Simulation summary

A surface Ru atom (bonded to 9 Ru, and to Cl of the adsorbate; level with the adsorbate-free surface's top heavy atom; one of 6 alike) beside the adsorbed product of the step MoO2Cl* → MoO2* + Cl* (earlier: MoO2Cl2 dissociates at its bond to Cl) on clean Ru(0001) (adsorption density 0.99 nm⁻²) was studied in PBEsol ΔSCF on r2SCAN+rVV10 geometries (remark: its lab check passed, but had no case like this; the product may have lower forms), where its EB(Ru 3d5/2) (EF = 0, calibrated to one experimental line) equals 279.78 eV and its Ru 3d5/2 chemical shift referenced to the substrate's own Ru 3d5/2 line equals -0.21 eV.